Nb3IrPt2 (space group P4/mmm)
functional: PBEsol
lowest q = 0 optical phonon frequency ν_opt (minus sign if imaginary): 75.25 cm^-1

γ-Ni2SiO4, -1.6% (110) biaxial strain
functional: Hartree-Fock
lowest q = 0 optical phonon frequency ν_opt (minus sign if imaginary): 163.4 cm^-1

Zr3PtGa5 (space group P-62m)
functional: PBEsol
lowest q = 0 optical phonon frequency ν_opt (minus sign if imaginary): 96.30 cm^-1
phonon-limited in-plane resistivity ρab at 300 K: 115.6 μΩ-cm
phonon-limited resistivity along the c axis at 300 K: 79.20 μΩ-cm
dimensionless electron–phonon coupling λel-ph: 0.712
electronic mean free path ℓ at 300 K: 2.444 nm

Ba2HgO2Br2 (space group C2/m)
functional: r²SCAN+D4
lowest q = 0 optical phonon frequency ν_opt (minus sign if imaginary): 64.72 cm^-1
⟨ε∞⟩: 3.651
static refractive index n(0) averaged over directions: 1.911